Calculated properties

r²SCAN run on copper(II) metaphosphate (C2/c) finished: density = 3.61 g/cm^3, E_hull (compound itself excluded from the hull) = 14 meV per atom, crystal binding energy relative to isolated atoms = 5.04 eV/atom
PBE run on PtNa3 (P63/mcm) finished: density = 3.55 g/cm^3, E_hull (compound itself excluded from the hull) = 113 meV per atom, crystal binding energy relative to isolated atoms = 2.22 eV/atom, electronic density of states at the Fermi level N(E_F) = 0.62 per eV per atom